We ran r2SCAN+rVV10 on a shorted capacitor of polar (Pca21) Hf0.5Zr0.5O2 (001) between V(110) electrodes (8 cation planes thick, ordered alloy, bcc V strained to fit the film, abrupt single-domain model, polarization counted from cubic fluorite, polarized from bottom to top, with one O moved from the film's outermost layer into the electrode at the bottom interface, one per 79 Å², neutral cell, planes counted from the interface that the polarization points away from) (remark: not checked against measurements) and found that its out-of-plane polar cation-anion offset in cation plane 2 is 0.27 Å, its out-of-plane polar cation-anion offset in cation plane 3 is 0.27 Å, its out-of-plane polar cation-anion offset in cation plane 4 is 0.27 Å, its out-of-plane polar cation-anion offset in cation plane 5 is 0.27 Å, its out-of-plane polar cation-anion offset in cation plane 6 is 0.27 Å and its out-of-plane polar cation-anion offset in cation plane 7 is 0.27 Å. When a shorted capacitor of polar (Pca21) ZrO2 (001) between IrAl(110) electrodes (8 cation planes thick, CsCl-type IrAl strained to fit the film, abrupt single-domain model, polarization counted from cubic fluorite, polarized from bottom to top, with one O moved from the film's outermost layer into the electrode at the top interface, one per 80 Å², neutral cell, planes counted from the interface that the polarization points away from) is calculated with r2SCAN+rVV10 (remark: not checked against measurements), the out-of-plane polar cation-anion offset in cation plane 2 is 0.28 Å, the out-of-plane polar cation-anion offset in cation plane 3 is 0.29 Å, the out-of-plane polar cation-anion offset in cation plane 4 is 0.30 Å, the out-of-plane polar cation-anion offset in cation plane 5 is 0.30 Å, the out-of-plane polar cation-anion offset in cation plane 6 is 0.31 Å and the out-of-plane polar cation-anion offset in cation plane 7 is 0.32 Å.